DFT results

tetragonal YSi<sub>2</sub>(001) deposited on VN(100) was studied in r2SCAN+rVV10, where its work of separation equals 1.73 J/m², its shortest distance across equals 1.90 Å and its contact potential equals 0.824 eV.
R-3c AlF3(0001) on P212121 As2O5(101) was studied in r2SCAN+rVV10, where its work of separation equals 0.833 J/m², its shortest distance across equals 1.67 Å and its interface dipole equals 1.97 eV.